DFT results

| Crystal | Symmetry | Case | Theory | Remark | Result | experimental value |
|---|---|---|---|---|---|---|
| CuPt | P4/mmm, #123 | - | r2SCAN meta-GGA | - | density 15.94 g/cm³; mean distance to the nearest neighbour 2.637 Å; lattice constant a 2.752 Å; lattice constant c 3.558 Å; mean distance from the Cu site to its 12 nearest neighbours 2.675 Å | CuPt (rhombohedral mineral, R-3m): density = 15.63 g/cm³ (calculated from X-ray cell) |
| ordered In<sub>0.8</sub>Ga<sub>0.2</sub>P | I-4, #82 | - | DFT (PBEsol) | doubtful | mean electronic relative permittivity 11.35; mean lattice thermal conductivity at 300 K 35.00 W/(m K); lattice thermal conductivity across the c axis at 300 K 35.24 W/(m K); lattice thermal conductivity along the c axis at 300 K 34.52 W/(m K); mean lattice thermal conductivity at 300 K with a single isotope of each element 35.34 W/(m K); long-wavelength refractive index (mean over directions) 3.369 | - |
| Rb3KPo2 | P-4m2 | - | r2SCAN meta-GGA | - | mean electron effective mass 0.28 electron masses | - |
| LiO<sub>8</sub> | P-1, #2 | - | DFT-LDA | - | density of states within about 0.2 eV of the Fermi level 0.273 states/eV per atom | - |
| InPt<sub>2</sub>Zr | Pmmm, #47 | - | r2SCAN meta-GGA | - | volume 18.5 Å³ per atom | - |
| AlRbBr<sub>3</sub>Cl<sub>3</sub> | P1, #1 | - | r²SCAN+D3(BJ)-ATM | doubtful | mean electron effective mass 1.14 electron masses | - |
| MgCs<sub>2</sub>H<sub>4</sub> | I4/mmm, #139 | +2.4% biaxial strain in the (100) plane | PBEsol+D3 | - | energy relative to the unstrained cell 2.689 meV/atom; mean in-plane stress, positive in tension 0.929 GPa | - |
| Cu<sub>4</sub>Pd | I4/m, #87 | +2.25% uniaxial strain along [001] | MEAM (force field) | - | lowest optical phonon at the zone centre (negative if imaginary) 155.6 cm⁻¹ | - |
| ordered Sn<sub>0.25</sub>Si<sub>0.75</sub>O<sub>2</sub> | Pmmm, #47 | - | DFT (PBEsol) | - | hole mass (harmonic mean over directions) 1.357 m_e; shear modulus (Hill average) 154.4 GPa; Young's modulus (Hill average) 386.6 GPa; Poisson's ratio (Hill average) 0.252; longitudinal speed of sound in a polycrystal 9.554 km/s | - |
| GaAgPdBa | R3m, #160 | - | DFT (PBEsol) | - | elastic Debye temperature 191.5 K | - |
| Sn<sub>2</sub>PtCdO<sub>6</sub> | Cmmm, #65 | at 6 GPa | r2SCAN meta-GGA | - | lattice constant a 7.428 Å; lattice constant b 10.24 Å; lattice constant c 3.207 Å; density 8.721 g/cm³; mean distance to the nearest neighbour 2.048 Å; shortest distance from Sn to its first shell of neighbours 2.053 Å | - |
| WTi<sub>2</sub> | I4/mmm, #139 | +3% biaxial strain in the (001) plane, other dimensions held | HSE06 hybrid DFT | without LO-TO splitting | highest zone-center phonon frequency 303 cm⁻¹ | - |
| AuRb<sub>2</sub>Cl | R3m, #160 | - | PET-OMat-S (machine-learned potential) | - | shear modulus (Hill average) 4.83 GPa; Young's modulus (Hill average) 12.64 GPa; elastic constant C11 15.32 GPa; elastic constant C12 7.61 GPa; elastic constant C13 7.89 GPa; elastic constant C33 23.17 GPa | - |
| Zn<sub>2</sub>NiRh | P4/mmm, #123 | - | r2SCAN meta-GGA | - | theoretical band gap 0.00 eV | - |
| Au<sub>4</sub>CaSb<sub>2</sub> | R-3m, #166 | - | optB88-vdW | - | volume 23.3 Å³ per atom | - |
| Zn<sub>2</sub>C | P-3m1, #164 | - | PET-MAD-S 1.6 (machine-learned potential) | - | formation energy 0.89 eV per atom | - |